Calculated properties

Formula & Theory & log10 of the forward rate coefficient in s⁻¹ at 200 °C & log10 of the forward rate coefficient in s⁻¹ at 300 °C & log10 of the forward rate coefficient in s⁻¹ at 400 °C & 300 °C reverse rate constant per site at unit coverages, log10(k/s⁻¹) \\
\hline
loss of one H atom from adsorbed CH$_3$C(CH)CH$_2$ to the Mo(321) surface, leaving CH$_3$C(CH)CH* and H* & harmonic transition-state theory on RPBE//rev-vdW-DF2 & 5.8 & 7.1 & 8.0 & 0.9 \\